Calculated properties

Calculations on the (101̄0) surface of AlCu₂ (space group P3̄m1) (10.7 Å film) with HISS yield a WF of 4.49 eV. With DFT-LDA, we obtain for the (001) surface of scheelite-type ZnSrF₄ (5.8 Å film) an IP of 8.26 eV. With EAM (force field), we obtain for Co₂Fe₂Mo (space group P1̄) a Hill shear modulus of 70.22 GPa, an E_Hill of 186.8 GPa, a ν (Hill average) of 0.330, a polycrystalline P-wave velocity of 5.597 km/s, a v_t (polycrystal) of 2.821 km/s and a Debye characteristic temperature from elastic data of 408.5 K. With DFT-LDA, we obtain for a neutral Ga-on-Pd antisite in PdGa5 (space group I4/mcm) (24-atom cell) (remark: doubtful) a DOS within ~0.4 eV of E_F of 0.288 states/eV per atom. With r2SCAN+D4, we obtain for a gold dopant on a cadmium site (site 4 of 4) in ZnCd₄S₄Te (space group R3m) (1 in 16) (remark: doubtful) a net μ_spin per cell of 0.302 μ_B and a largest atomic spin magnetic moment of 0.035 μ_B. Calculations on Sn₃IrMn₂Sc₃ (space group Amm2) with PET-OMat-S (machine-learned potential) yield a Hill shear modulus of 42.54 GPa, an E_Hill of 108.8 GPa, a Γ-point frequency of the computational cell's topmost phonon branch of 234.2 cm^-1, a ν (Hill average) of 0.279, a polycrystalline P-wave velocity of 4.353 km/s and a v_t (polycrystal) of 2.410 km/s. Calculations on the (100) surface of K2NiF4-type Ca₂SiO₄ (space group I4/mmm) (7.1 Å film) with HSEsol yield a calculated bandgap of 3.89 eV. With HSE, we obtain for the (100) surface of ZrMoGe (space group Pnma) (10.5 Å film) a WF of 2.88 eV. Calculations on the (100) surface of SnSi₃ (space group Pmmn) (6.0 Å film, hydrogen-capped) with GGA-PBEsol yield an IP of 4.82 eV. With r²SCAN, we obtain for Zn₁₅AlCd₈S₂₄ (space group P3m1) a unit cell dimension a of 7.837 Å and a c-axis lattice parameter of 19.51 Å. With N12, we obtain for the (001) surface of Ca₂NF (space group Fd3̄m) (4.9 Å film) an electron affinity χ of 1.39 eV. With r²SCAN, we obtain for Hf₂La₂O₅Se₂ (space group I4/mmm) a calculated bandgap of 2.27 eV. With r²SCAN, we obtain for Ti3Co2Ga3 (space group P-62m) an E_f of -0.48 eV per atom. With HSE, we obtain for the (100) surface of GaZnSr (space group Imm2) (9.2 Å film) (remark: doubtful: it includes the strain energy of another functional's geometry) a γ_surf of 0.86 J/m². Calculations on Mo substituting for Sc in 2H-ScCuO2 (space group P63/mmc) (1 in 8) with r2SCAN+rVV10 yield a net μ_spin per cell of 3 μ_B and a largest atomic spin magnetic moment of 1.911 μ_B. Calculations on Ag₂SbBS₄ (space group Pmn2₁) with r²SCAN yield a unit cell dimension a of 8.462 Å, a unit-cell parameter b of 6.433 Å and a c-axis lattice parameter of 6.019 Å.